Calculated properties

Compound; Symmetry; System; Method; Remark; Result
silanol-terminated α-quartz SiO2(0001) slab (geminal SiOH: 9.7 nm⁻²); -; "C atom (in C6H20AlN3; bonded to 3 H and N; C-N 1.48 Å; one of 5 alike) of reacted Al(NMe2)3 (turned into C6H20AlN3 (with H2 from the slab, on O)), adsorption density 0.70 nm⁻²"; HSE06 ΔSCF on r2SCAN+rVV10 geometries; "its lab check passed, but had no case like this; other products may be lower"; core-level C 1s binding energy (from the vacuum level of the adsorbate-free surface, calibrated to one measured line) 292.32 eV
monoclinic ZrO2; -; Ta–Al defect pair (Ta_Zr–Al_Zr), charge -1, spin 1/2, about C1 symmetry, nucleus: Zr with 7 O at 2.04 to 2.28 Å, 3.4 Å from the atom with the most spin; DD-PBE0 on HSE06 geometries; -; net spin on the atom (in its Voronoi cell) 0.007 electrons
a-InZnO (In:Zn = 1:1); -; O atom (bonded to 3 In at 2.02 to 2.32 Å), pristine, quenched model 5; LAK on r2SCAN geometries; "such values missed their lab check; a learned potential made the glass"; quadrupole coupling C_Q of ¹⁷O 5.51 MHz
N2O on the clean Ti-terminated TiN(111) surface; -; coverage 1.08 per nm², reacted: split into N2 (on Ti) and O (on Ti), 1 N-O bond opened; r2SCAN+rVV10; "this method missed its lab check; the slab's magnetism is unchecked; the slab's magnetism is probably much exaggerated; other products may be lower"; reactive adsorption energy from the gas (negative if exothermic) -9.54 eV
BN; F-43m; Pt at an interstitial site; DFT-HSE06; this charge state isn't settled; distance from the Pt atom to its nearest neighbour, N (charge +3) 1.85 Å
Mo segregated to the coincidence interface between Ru(0001) and N-terminated wurtzite AlN(000-1); -; one impurity atom per 0.76 nm², near-coincidence match of 4:3 surface cells, in-plane rotation 30°, misfit accommodated by straining AlN 0.5% and 0.5%; DFT-r2SCAN; "not checked against measurements; an idealized interface, with no sites tried inside the AlN"; free-surface segregation energy from a substitutional site in bulk Ru (negative if bound) (solute on the Ru fracture surface) -0.33 eV
reaction Ti(N(CH3)2)2(Cp)* → Ti(N(CH3)2)2* + (Cp)* on Si/Ti-terminated C54-TiSi2(131) (axes a < b < c); -; -; r2SCAN+rVV10//rev-vdW-DF2; this method puts whole depositions too far uphill; reaction energy (each species adsorbed separately) -0.67 eV
a-In–Ga–Zn–O with cation ratio In:Ga:Zn = 5:1:3; -; "10 O atoms (those within 4 Å of the defect) at an O vacancy (charge +2; the missing O was bonded to 2 In and 2 Zn; nearest metals In at 2.1 Å, Zn at 2.2 Å, In at 2.6 Å, Zn at 2.8 Å and In at 3.4 Å)"; DFT-r2SCAN; "not checked against measurements; a learned potential made the glass; without the cell's charged background, about 0.2 eV higher per unit of positive charge"; mean initial-state O 1s binding-energy shift (relative to the same atoms without the defect) 0.26 eV